Relaxed structures from a DFT study of the ligand transfer Cl* + Zn(C2H5)2 → C2H5* + ZnCl(C2H5), which hands C2H5 to a top Zn atom (originally bonded to 4 Cl) on δ-ZnCl2(100)

They can include metastable forms and reference structures, such as a clean host or a free molecule. Learned potentials proposed many of the starting structures, and made any amorphous part.

A slab (C4Cl48H10Zn25), relaxed in r2SCAN+rVV10 with the first 25 atoms held:
87
Lattice="14.2558 0 0 6.3256 12.7756 0 0 0 27.5" pbc="T T F"
Cl 6.195 4.799 6
Cl 2.006 2.344 6.452
Cl 12.91 4.214 7.251
Cl 17.442 6.959 7.283
Cl 15.6 10.086 7.442
Zn 5.166 5.854 7.519
Cl 10.482 6.869 7.508
Cl 8.412 10.094 7.647
Cl 7.174 0.684 7.755
Zn 14.795 3.113 7.763
Cl 14.066 0.387 8.644
Zn 17.054 8.763 8.643
Zn 15.07 12.024 8.581
Zn 12.102 5.801 8.713
Zn 9.831 8.683 8.748
Cl 10.554 0.621 8.873
Cl 4.771 3.65 9.021
Cl 8.427 3.988 9.052
Cl 6.236 7.026 9.148
Cl 18.858 10.069 9.106
Zn 7.963 11.846 9.054
Zn 6.776 2.445 9.185
Cl 13.71 7.322 9.242
Cl 11.514 10.148 9.256
Cl 3.399 0.429 9.473
Zn 18.574 12.206 9.766
Cl 15.347 3.52 9.914
Zn 3.103 2.539 10.227
Zn 7.906 5.892 10.195
Zn 13.251 9.255 10.397
Cl 11.502 4.562 10.541
Cl 16.621 7.681 10.63
Cl 14.684 11.062 10.589
Cl 9.345 7.589 10.698
Cl 7.463 10.653 10.926
Cl 6.325 1.292 11.101
Cl 18.73 12.678 11.987
Cl 7.15 5.111 12.205
Cl 5.524 8.361 12.29
Cl 9.396 2.184 12.426
Cl 3.596 3.034 12.405
Cl 14.563 5.608 12.386
Cl 10.773 11.553 12.408
Zn 12.383 5.039 12.584
Zn 17.543 8.182 12.634
Cl 13.44 8.976 12.655
Zn 8.56 11.285 12.796
Zn 7.288 1.673 13.118
Cl 1.181 0.414 13.431
Cl 16.553 10.05 13.438
Cl 11.032 6.547 13.624
Cl 12.62 3.165 13.86
Zn 18.144 11.571 13.905
Cl 8.614 9.446 14.132
Zn 2.746 1.886 14.18
Cl 17.483 6.555 14.23
Cl 13.774 12.419 14.178
Zn 6.49 8.663 14.298
Zn 10.54 2.422 14.363
Zn 7.59 4.888 14.443
Zn 15.465 5.521 14.463
Zn 12.551 8.005 14.502
Zn 11.643 11.698 14.496
Cl 6.281 3.008 14.649
Cl 5.453 10.516 15.197
Cl 10.907 0.38 15.328
Cl 15.953 3.508 15.435
Cl 4.051 0.551 15.531
Cl 9.47 4.103 15.498
Cl 6.768 6.733 15.511
Cl 14.032 6.785 15.743
Cl 11.704 9.759 15.702
H 14.845 9.978 15.823
H 8.021 1.662 16.69
H 17.251 10.171 16.672
H 16.583 8.567 16.924
C 15.073 10.153 16.881
C 16.471 9.621 17.202
Zn 14.795 12.04 17.218
H 14.32 9.587 17.442
C 8.153 1.127 17.637
H 10.221 1.761 17.976
H 7.188 1.213 18.151
H 16.7 9.699 18.268
C 9.246 1.806 18.47
H 9.029 2.863 18.649
H 9.366 1.331 19.446

A slab (C4Cl48H10Zn25), relaxed in r2SCAN+rVV10 with the first 25 atoms held:
87
Lattice="14.2558 0 0 6.3256 12.7756 0 0 0 27.5" pbc="T T F"
Cl 6.195 4.799 6
Cl 2.006 2.344 6.452
Cl 12.91 4.214 7.251
Cl 17.442 6.959 7.283
Cl 15.6 10.086 7.442
Zn 5.166 5.854 7.519
Cl 10.482 6.869 7.508
Cl 8.412 10.094 7.647
Cl 7.174 0.684 7.755
Zn 14.795 3.113 7.763
Cl 14.066 0.387 8.644
Zn 17.054 8.763 8.643
Zn 15.07 12.024 8.581
Zn 12.102 5.801 8.713
Zn 9.831 8.683 8.748
Cl 10.554 0.621 8.873
Cl 4.771 3.65 9.021
Cl 8.427 3.988 9.052
Cl 6.236 7.026 9.148
Cl 18.858 10.069 9.106
Zn 7.963 11.846 9.054
Zn 6.776 2.445 9.185
Cl 13.71 7.322 9.242
Cl 11.514 10.148 9.256
Cl 3.399 0.429 9.473
Zn 18.575 12.207 9.768
Cl 15.344 3.512 9.917
Zn 3.104 2.54 10.229
Zn 7.901 5.889 10.199
Zn 13.248 9.252 10.398
Cl 11.502 4.567 10.54
Cl 16.637 7.667 10.624
Cl 14.663 11.072 10.584
Cl 9.338 7.589 10.696
Cl 7.478 10.647 10.93
Cl 6.328 1.297 11.11
Cl 18.769 12.697 11.98
Cl 7.147 5.097 12.206
Cl 5.533 8.358 12.302
Cl 9.415 2.18 12.417
Cl 3.613 3.058 12.399
Cl 14.581 5.621 12.374
Cl 10.791 11.511 12.413
Zn 12.395 5.07 12.571
Zn 17.543 8.213 12.625
Cl 13.469 8.96 12.654
Zn 8.571 11.294 12.798
Zn 7.313 1.66 13.119
Cl 16.556 10.119 13.331
Cl 1.192 0.435 13.399
Cl 11.019 6.574 13.586
Cl 12.643 3.199 13.844
Zn 18.16 11.59 13.895
Zn 2.75 1.907 14.161
Cl 8.59 9.496 14.193
Cl 13.799 12.402 14.174
Zn 10.565 2.452 14.344
Cl 17.444 6.645 14.278
Zn 6.477 8.666 14.321
Zn 7.596 4.882 14.443
Zn 15.458 5.541 14.461
Zn 12.54 8.007 14.49
Zn 11.664 11.7 14.497
Cl 6.319 2.981 14.673
Cl 5.366 10.461 15.247
Cl 10.978 0.426 15.317
Cl 15.973 3.53 15.426
Cl 4.037 0.543 15.502
Cl 9.496 4.128 15.482
Cl 6.772 6.724 15.513
Cl 13.969 6.737 15.741
Cl 11.789 9.776 15.73
H 15.118 9.685 15.973
H 8.196 1.509 16.633
H 16.709 10.059 16.58
C 15.646 10.076 16.851
Zn 15.112 11.915 17.139
C 8.215 0.939 17.569
H 6.059 0.584 17.659
H 15.758 8.143 17.88
C 15.406 9.164 18.059
H 8.984 1.417 18.188
C 6.851 1.039 18.258
H 14.344 9.096 18.308
H 6.552 2.077 18.44
H 15.92 9.528 18.952
H 6.849 0.53 19.225

A slab (C4Cl48H10Zn25), relaxed in r2SCAN+rVV10 with the first 25 atoms held:
87
Lattice="14.2558 0 0 6.3256 12.7756 0 0 0 27.5" pbc="T T F"
Cl 6.195 4.799 6
Cl 2.006 2.344 6.452
Cl 12.91 4.214 7.251
Cl 17.442 6.959 7.283
Cl 15.6 10.086 7.442
Zn 5.166 5.854 7.519
Cl 10.482 6.869 7.508
Cl 8.412 10.094 7.647
Cl 7.174 0.684 7.755
Zn 14.795 3.113 7.763
Cl 14.066 0.387 8.644
Zn 17.054 8.763 8.643
Zn 15.07 12.024 8.581
Zn 12.102 5.801 8.713
Zn 9.831 8.683 8.748
Cl 10.554 0.621 8.873
Cl 4.771 3.65 9.021
Cl 8.427 3.988 9.052
Cl 6.236 7.026 9.148
Cl 18.858 10.069 9.106
Zn 7.963 11.846 9.054
Zn 6.776 2.445 9.185
Cl 13.71 7.322 9.242
Cl 11.514 10.148 9.256
Cl 3.399 0.429 9.473
Zn 18.573 12.206 9.772
Cl 15.348 3.522 9.913
Zn 3.102 2.538 10.226
Zn 7.906 5.892 10.194
Zn 13.255 9.258 10.386
Cl 11.501 4.556 10.535
Cl 16.614 7.696 10.635
Cl 14.687 11.064 10.589
Cl 9.346 7.588 10.697
Cl 7.481 10.657 10.935
Cl 6.319 1.287 11.096
Cl 18.722 12.652 12.002
Cl 7.131 5.132 12.201
Cl 5.511 8.397 12.3
Cl 9.394 2.202 12.405
Cl 3.585 3.02 12.408
Cl 14.561 5.607 12.382
Cl 10.78 11.544 12.443
Zn 12.383 5.033 12.575
Zn 17.53 8.201 12.642
Cl 13.432 8.964 12.639
Zn 8.566 11.282 12.817
Zn 7.297 1.656 13.107
Cl 1.173 0.399 13.467
Cl 16.516 10.055 13.461
Cl 11.015 6.533 13.612
Cl 12.62 3.166 13.857
Zn 18.114 11.575 13.937
Zn 2.747 1.874 14.189
Cl 17.486 6.546 14.208
Cl 8.596 9.458 14.176
Cl 13.804 12.416 14.174
Zn 10.536 2.428 14.343
Zn 6.469 8.668 14.319
Zn 7.574 4.884 14.435
Zn 15.469 5.517 14.457
Zn 12.532 7.989 14.473
Zn 11.678 11.71 14.525
Cl 6.276 2.999 14.625
Cl 5.396 10.488 15.239
Cl 10.884 0.404 15.338
Cl 15.955 3.509 15.437
Cl 4.061 0.553 15.547
Cl 9.456 4.099 15.49
Cl 6.746 6.724 15.513
Cl 14.026 6.789 15.725
Cl 11.785 9.755 15.717
H 16.622 8.957 16.174
H 8.159 1.368 16.547
C 16.868 8.904 17.237
H 13.024 12.162 17.166
H 17.824 8.373 17.316
H 17.758 10.867 17.451
C 7.765 1.234 17.557
H 6.87 1.861 17.63
H 16.109 8.273 17.705
Zn 15.344 11.386 17.777
C 16.932 10.291 17.883
C 13.792 12.537 17.852
H 8.506 1.647 18.246
H 17.177 10.191 18.947
H 13.357 12.438 18.854

A slab (C2Cl47H5Zn24), relaxed in r2SCAN+rVV10 with the first 25 atoms held:
78
Lattice="14.2558 0 0 6.3256 12.7756 0 0 0 27.5" pbc="T T F"
Cl 6.195 4.799 6
Cl 2.006 2.344 6.452
Cl 12.91 4.214 7.251
Cl 17.442 6.959 7.283
Cl 15.6 10.086 7.442
Zn 5.166 5.854 7.519
Cl 10.482 6.869 7.508
Cl 8.412 10.094 7.647
Cl 7.174 0.684 7.755
Zn 14.795 3.113 7.763
Cl 14.066 0.387 8.644
Zn 17.054 8.763 8.643
Zn 15.07 12.024 8.581
Zn 12.102 5.801 8.713
Zn 9.831 8.683 8.748
Cl 10.554 0.621 8.873
Cl 4.771 3.65 9.021
Cl 8.427 3.988 9.052
Cl 6.236 7.026 9.148
Cl 18.858 10.069 9.106
Zn 7.963 11.846 9.054
Zn 6.776 2.445 9.185
Cl 13.71 7.322 9.242
Cl 11.514 10.148 9.256
Cl 3.399 0.429 9.473
Zn 18.568 12.201 9.768
Cl 15.358 3.559 9.913
Zn 3.109 2.53 10.24
Zn 7.904 5.888 10.198
Cl 11.511 4.395 10.428
Zn 13.271 9.274 10.374
Cl 16.617 7.664 10.625
Cl 14.747 11.02 10.599
Cl 9.392 7.55 10.693
Cl 7.516 10.654 10.934
Cl 6.312 1.306 11.086
Cl 18.623 12.482 12.026
Cl 7.158 5.142 12.212
Cl 5.575 8.412 12.284
Cl 9.354 2.161 12.395
Cl 3.495 2.99 12.434
Zn 12.278 4.679 12.501
Cl 14.409 5.713 12.458
Zn 17.622 8.12 12.602
Cl 10.714 11.861 12.566
Cl 12.974 9.195 12.652
Zn 8.572 11.322 12.83
Zn 7.242 1.579 13.149
Cl 1.06 0.361 13.515
Cl 11.129 6.296 13.622
Cl 16.465 9.807 13.565
Cl 12.641 2.897 13.779
Zn 13.12 7.346 13.842
Cl 3.419 6.287 13.98
Zn 18.038 11.401 13.97
Zn 2.716 1.764 14.21
Cl 8.651 9.464 14.155
Zn 10.503 2.238 14.327
Zn 6.554 8.633 14.316
Cl 13.732 12.433 14.255
Zn 7.631 4.815 14.439
Zn 15.669 5.401 14.458
Cl 6.258 3.015 14.627
Zn 11.544 11.544 14.76
H 11.603 9.07 15.301
Cl 5.342 10.344 15.278
Cl 10.859 0.252 15.354
Cl 15.825 3.418 15.434
Cl 9.503 3.958 15.481
Cl 6.867 6.694 15.505
Cl 14.368 6.907 15.637
Cl 4.011 0.688 15.657
C 11.684 9.975 15.921
H 13.865 9.972 16.1
H 10.812 9.95 16.58
C 12.977 9.974 16.738
H 13.048 9.104 17.398
H 13.047 10.864 17.368

A slab (C4Cl48H10Zn25), relaxed in r2SCAN+rVV10 with the first 25 atoms held:
87
Lattice="14.2558 0 0 6.3256 12.7756 0 0 0 27.5" pbc="T T F"
Cl 6.195 4.799 6
Cl 2.006 2.344 6.452
Cl 12.91 4.214 7.251
Cl 17.442 6.959 7.283
Cl 15.6 10.086 7.442
Zn 5.166 5.854 7.519
Cl 10.482 6.869 7.508
Cl 8.412 10.094 7.647
Cl 7.174 0.684 7.755
Zn 14.795 3.113 7.763
Cl 14.066 0.387 8.644
Zn 17.054 8.763 8.643
Zn 15.07 12.024 8.581
Zn 12.102 5.801 8.713
Zn 9.831 8.683 8.748
Cl 10.554 0.621 8.873
Cl 4.771 3.65 9.021
Cl 8.427 3.988 9.052
Cl 6.236 7.026 9.148
Cl 18.858 10.069 9.106
Zn 7.963 11.846 9.054
Zn 6.776 2.445 9.185
Cl 13.71 7.322 9.242
Cl 11.514 10.148 9.256
Cl 3.399 0.429 9.473
Zn 18.576 12.21 9.777
Cl 15.345 3.514 9.915
Zn 3.104 2.539 10.226
Zn 7.905 5.892 10.191
Zn 13.241 9.246 10.407
Cl 11.511 4.552 10.536
Cl 16.65 7.634 10.608
Cl 14.633 11.085 10.58
Cl 9.338 7.592 10.695
Cl 7.486 10.662 10.943
Cl 6.329 1.3 11.114
Cl 18.814 12.753 11.973
Cl 7.147 5.097 12.191
Cl 5.556 8.333 12.29
Cl 9.415 2.171 12.419
Cl 3.602 3.048 12.401
Cl 14.583 5.602 12.38
Cl 10.806 11.525 12.43
Zn 12.396 5.048 12.573
Zn 17.565 8.213 12.593
Cl 13.503 8.954 12.662
Zn 8.586 11.295 12.812
Zn 7.313 1.659 13.127
Cl 16.609 10.173 13.18
Cl 1.214 0.421 13.467
Cl 11.022 6.577 13.553
Cl 12.637 3.191 13.87
Zn 18.168 11.635 13.873
Zn 2.782 1.903 14.191
Cl 8.597 9.489 14.196
Cl 13.813 12.432 14.242
Cl 17.415 6.704 14.295
Zn 6.478 8.675 14.312
Zn 10.555 2.441 14.354
Zn 7.589 4.9 14.428
Zn 15.458 5.542 14.466
Zn 12.544 7.993 14.479
Zn 11.681 11.704 14.514
Cl 6.297 3.011 14.642
Cl 5.359 10.474 15.22
Cl 10.918 0.405 15.325
Cl 1.756 3.545 15.441
Cl 4.082 0.557 15.541
Cl 9.496 4.155 15.451
Cl 6.762 6.734 15.509
Cl 13.924 6.684 15.746
Cl 11.788 9.76 15.717
H 15.171 9.862 15.674
H 16.729 10.241 16.386
H 8.111 1.764 16.637
C 15.767 9.76 16.585
H 15.968 8.693 16.72
C 8.144 1.414 17.674
Zn 14.747 12.279 17.665
C 15.061 10.378 17.793
H 14.103 9.874 17.966
H 7.149 1.627 18.08
H 10.212 2.026 18.051
H 9.031 3.27 18.437
C 9.209 2.19 18.457
H 15.652 10.206 18.7
H 9.243 1.889 19.507
